Simulation summary

With LAK on r2SCAN geometries, we obtain for an O atom (bonded to 1 In, 1 Ga and 2 Zn; 2.62 Å from the defect) at an O vacancy holding one H (charge -1; as H on metal; the missing O was bonded to 1 In, 1 Ga and 2 Zn; nearest metals Zn at 1.7 Å, Ga at 2.0 Å, Zn at 2.3 Å, In at 2.5 Å and Zn at 3.2 Å) in InGaZnO4 in a low-density amorphous state at 4.75 g/cm³ (remark: such values missed their lab check; a learned potential made the glass; it may ionize in a larger cell; metals trap two of the electrons, and in HSE06 such forms are almost never as stable as charge +1) an electric quadrupole coupling constant C_Q of the O-17 nucleus of 2.74 MHz.